Crystal & System & Theory & Remark & E(0/-1) − EV in terms of the 4H-SiC valence band edge [eV] & E(-1/-2) − EV in terms of the 4H-SiC valence band edge [eV] \\
\hline
interstitial O near the interface of SiO2 on 4H-SiC(11-20) & 0.4 Å into the amorphous SiO2 from interface 2, bonded to 1 C + 2 Si at charge 0, bonded to 2 Si at charge -2 & TASK & one site in one model; its rebonding leaves an atom further out short of a bond; its depth differs with its charge; the same calculation in HSE06 missed its lab check & 1.15 & 1.57 \\